Computed values

compound & space group & case & method & result \\
\hline
alpha-Bi2SeO5 & - & - & PBE+D3 & theoretical maximum gap around the Fermi energy 2.841 eV; theoretical energy of the lowest unoccupied state relative to the highest occupied state 2.841 eV \\
rhombohedral La2PbSnO6 & R-3, no. 148 & In replacing Pb, 1 out of 4 & vdW-DF-cx & theoretical maximum gap around the Fermi energy 1.514 eV; theoretical energy of the lowest unoccupied state relative to the highest occupied state 0.165 eV \\
monoclinic Cd4ZnS3Se2 & Cm, no. 8 & Cl replacing S (site 1 of 3), 1 out of 9 & DFT-PBEsol & substitution energy 0.58 eV \\
trigonal SnPtS4 & P-3m1, no. 164 & Bi replacing Sn, +2% (0001) epitaxial strain, dopant fraction 1/4 & r²SCAN+D3(BJ)-ATM+SOC & substitution energy 1.78 eV \\
(110)-oriented cubic ZrPtSi surface & F-43m, no. 216 & 4.3 Å thick layer & PET-OMAD-S (machine-learned potential) & E_surf 1.99 J/m2 \\
(11-20)-oriented rhombohedral GaAlSb2 surface & R3m, no. 160 & 4.3 Å thick layer & DFT-PBE & electron affinity (EA) 3.48 eV \\
hexagonal PtAg & P-6m2, no. 187 & Ni replacing Pt, 5.56% Ni substitution & DFT-PBE & average DOS within approximately ±0.4 eV of the Fermi level 0.495 states/eV per atom \\
monoclinic MnCo2Pd3Ni6 & Pm, no. 6 & - & DFT-PBEsol & average DOS within approximately ±0.4 eV of the Fermi level 1.227 states/eV per atom; spin polarization near the Fermi level -59.94 %; largest atomic spin magnetic moment 3.405 μ_B \\